Calculated properties

- Sc4Hf3O12 [P-1], (112) surface: DFT (r2SCAN) ionization potential 6.8 eV